Computed values

r2SCAN on HSE06 geometries predicts that a Si substitutional on Hf neighboring a Si substitutional on Hf in monoclinic hafnia (charge +1, spin 1/2, about C1 symmetry, nucleus: O with 1 Si at 1.75 Å and 2 Hf at 2.27 to 2.59 Å, with the most spin) (remark: in a test radical the isotropic part was over 25% off the all-electron value) has an isotropic ¹⁷O hyperfine constant A_iso of -81.3 MHz and a ¹⁷O dipolar hyperfine coupling T (A∥ = a_iso + 2T) of -79.8 MHz.

hybrid DFT (HSE06) gives a Ca substitutional on Al neighboring a Hf substitutional on Al in alpha-aluminum oxide (space group No. 167) (charge +1, spin 1/2, about C1 symmetry, nucleus: O with 4 Al at 1.87 to 2.18 Å and 1 O at 2.12 Å, with the most spin) an isotropic ¹⁷O hyperfine constant A_iso of -60.3 MHz, a ¹⁷O dipolar hyperfine coupling T (A∥ = a_iso + 2T) of -79.9 MHz, an e²qQ/h for ¹⁷O of -8.17 MHz, a nuclear quadrupole coupling asymmetry η of 0.40, a local spin population from Voronoi analysis of 0.483 electrons and a net s-electron spin within the atom's projector augmented-wave sphere of 0.011 electrons.

r2SCAN on HSE06 geometries gives a Ge substitutional on Si neighboring a Sn substitutional on Si in α-quartz silica (charge -1, spin 1/2, about C1 symmetry, nucleus: O with 1 Ge at 1.71 Å and 1 Sn at 2.08 Å, 2.08 Å from the atom with the most spin) (remark: a lower, rearranged state exists; in a test radical the isotropic part was over 25% off the all-electron value) an isotropic ¹⁷O hyperfine constant A_iso of -126 MHz and a ¹⁷O dipolar hyperfine coupling T (A∥ = a_iso + 2T) of -39.1 MHz.

DD-PBE0 on HSE06 geometries predicts that a Rh substitutional on Zr in monoclinic zirconium dioxide (space group No. 14) (charge -2, spin 1/2, about C1 symmetry, nucleus: O with 3 Zr at 2.04 to 2.20 Å, 4.63 Å from the atom with the most spin) (remark: this charge is never the stable one) has an isotropic ¹⁷O hyperfine constant A_iso of -1.49 MHz, a ¹⁷O dipolar hyperfine coupling T (A∥ = a_iso + 2T) of -0.69 MHz and a local spin population from Voronoi analysis of 0.004 electrons.

hybrid DFT (HSE06) gives a Cr substitutional on Ti in anatase (titanium dioxide) (charge +2, spin 1, about Cs symmetry, nucleus: O with 1 Cr at 1.78 Å and 2 Ti at 2.02 Å, 1.78 Å from the atom with the most spin) (remark: a lower, rearranged state exists; the ground state is unsure) an isotropic ¹⁷O hyperfine constant A_iso of 2.58 MHz, a ¹⁷O dipolar hyperfine coupling T (A∥ = a_iso + 2T) of -4.08 MHz, an e²qQ/h for ¹⁷O of -2.28 MHz, a nuclear quadrupole coupling asymmetry η of 0.07, a local spin population from Voronoi analysis of -0.033 electrons and a net s-electron spin within the atom's projector augmented-wave sphere of -0.001 electrons.

hybrid DFT (HSE06) gives W on Hf's site next to a vacancy of Hf in HfZrO4 (space group Pc) (polar orthorhombic phase, Hf and Zr in alternate (001) planes, charge -3, spin 1/2, about C1 symmetry, nucleus: O with 1 W at 2.07 Å, 2 Zr at 2.16 to 2.35 Å and 1 Hf at 2.29 Å, 2.07 Å from the atom with the most spin) an isotropic ¹⁷O hyperfine constant A_iso of 1.07 MHz, a ¹⁷O dipolar hyperfine coupling T (A∥ = a_iso + 2T) of -4.87 MHz, an e²qQ/h for ¹⁷O of -2.09 MHz, a nuclear quadrupole coupling asymmetry η of 0.78, a local spin population from Voronoi analysis of 0.039 electrons and a p-orbital spin population in the atom's PAW sphere of 0.011 electrons.

PBEsol on HSE06 geometries gives a La substitutional on Zr neighboring a vacancy on the O sublattice in zirconium silicate (space group No. 141) (charge -2, spin 1/2, about Cs symmetry, nucleus: O with 1 Si at 1.61 Å, 1 Zr at 2.08 Å and 1 La at 2.60 Å, 4.67 Å from the atom with the most spin) an isotropic ¹⁷O hyperfine constant A_iso of -5.93 MHz, a ¹⁷O dipolar hyperfine coupling T (A∥ = a_iso + 2T) of -0.48 MHz, an e²qQ/h for ¹⁷O of -3.07 MHz and a local spin population from Voronoi analysis of 0.005 electrons.

DD-PBE0 on HSE06 geometries predicts that Li on Ga's site next to Zr on Ga's site in β-Ga2O3 (space group C2/m) (charge +1, spin 1, on the Ga site with 4 O at a mean 1.84 Å and the Ga site with 6 O at a mean 2.00 Å, about C1 symmetry, nucleus: O with 3 Ga at 1.86 to 2.00 Å, 4.95 Å from the atom with the most spin) has an isotropic ¹⁷O hyperfine constant A_iso of -14.8 MHz, a ¹⁷O dipolar hyperfine coupling T (A∥ = a_iso + 2T) of -9.99 MHz, an e²qQ/h for ¹⁷O of 4.01 MHz and a local spin population from Voronoi analysis of 0.111 electrons.